According to MGGAC, a Na-for-Ga substitution (Na_{Ga}) in β-gallium(II) sulfide (1/16 substitution) has a computed widest gap near the Fermi level of 0.973 eV and a computed gap between filled and empty levels of 0.973 eV. Measurements on undoped GaS (P63/mmc) find a band gap of 2.5 eV.
According to r2SCAN, Y3Sc2 in C2/c has a density of states within about 0.2 eV of the Fermi level of 1.736 states/eV per atom.
At the rVV10 level, YGaI4 in #12 shows a computed widest gap near the Fermi level of 1.171 eV and a computed gap between filled and empty levels of 1.171 eV.
At the r2SCAN level, a neutral Pd antisite on the Ge site (Pd_{Ge}) (next to 2 Ge, 1 Mo and 5 Pd) in MoPd2Ge3 in #26 (24-atom supercell) shows a density of states within about 0.4 eV of the Fermi level of 0.377 states/eV per atom.
At the PBEsol level, HfRuCoAl in F-43m shows a bulk modulus of 204 GPa.
At the HSE06 level, a Cd-for-In substitution (Cd_{In}) (next to 3 As and 1 P) in In4GaP2As3 in #5 (1/12 substitution) shows a computed widest gap near the Fermi level of 0.871 eV and a computed gap between filled and empty levels of 0.000 eV.
According to HISS, Ag7Cu3 in P4/mmm has a density of states within about 0.2 eV of the Fermi level of 0.224 states/eV per atom.
According to rVV10, a Bi-for-S substitution (Bi_{S}) (site 3 of 3) in Zn5S3Te2 in #160 (1/12 substitution) (remark: doubtful: the moment doesn't fit the electron count, so bands are partly filled on this k-mesh) has a net spin moment of the cell of 0.558 μB and a largest spin moment on one atom of 0.144 μB.
At the r2SCAN+SOC level, HfRuSb in F-43m shows a volume of 20.7 Å³ per atom.
According to r2SCAN, a (11-20) film of BaGeAs (about 9 Å thick) has a work function of 3.09 eV.
At the PBEsol level, a Ni-for-Rh substitution (Ni_{Rh}) in RhAuSn2 in #164 (1/9 substitution) shows a substitution energy of 0.41 eV.
At the r2SCAN level, a Lu-for-Ti substitution (Lu_{Ti}) (site 2 of 2) in Ni3Ti-type TiPt3 (1/8 substitution) shows a substitution energy of -0.87 eV.
According to HSE06, a hexagonal close-packed tin(0001) slab (slab thickness = 5.3 Å) has a density of states within about 0.2 eV of the Fermi level of 0.372 states/eV per atom.
At the HSE06 level, the (100) surface of rubidium tetrachlorochromate(II) in #139 (slab thickness = 9.9 Å) shows an ionization energy of 3.61 eV.
At the PBEsol level, a Cr-for-vanadium substitution (Cr_{V}) in Ca3VN3 in #63 (1/4 substitution) shows a net spin moment of the cell of 1 μB and a largest spin moment on one atom of 0.559 μB.
According to r2SCAN+D3(BJ), Zr4Se2Te3S3 in #8 has a bulk modulus of 28 GPa.
According to TM, YSc2Hf3C5N in #1 (remark: doubtful: it includes the strain energy of another functional's geometry) has a formation energy of -0.89 eV per atom.
At the r2SCAN+rVV10 level, F substituting for O (site 1 of 2) in CaZn2TeO6 in R3 (1 in 24) shows a computed widest gap near the Fermi level of 1.150 eV and a computed gap between filled and empty levels of 0.554 eV.
According to PET-OMat-S (machine-learned potential), a neutral V vacancy (14-fold site) in V8W5 in R-3m (52-atom cell, V-rich) has a formation energy of 2.38 eV.
According to r2SCAN, a Cs2PoI6(111) slab in #225 (slab thickness = 6.8 Å) has an electron affinity of 3.92 eV.
At the HISS level, a (010)-cut slab of MgCdZn3Te5 (~9 Å thick, indexed on the ordered crystal's axes, outermost Te replaced by Se) shows a computed smallest direct gap of 2.854 eV.
At the PET-OMat-S (machine-learned potential) level, a VCr2Mn3(110) slab in #123 (slab thickness = 9.9 Å) shows a surface energy of 2.72 J/m².
At the optB88-vdW level, a neutral Se-on-S antisite (site 2 of 2) in Pb8S4Se3Te in P-1 (32-atom cell, from the pure elements) shows a formation energy of 0.26 eV.
At the PBEsol level, Li2HgSiSe4 in #121 shows a volume of 23.5 Å³ per atom.